B1 Bi1 O3 (space group P21/c); G0W0 with spin-orbit coupling; calculated band gap Eg: 4.7 eV
F4 Na1 Pr1 (space group P1); HSE06 (remark: 4f levels left out); calculated band gap Eg: 9.6 eV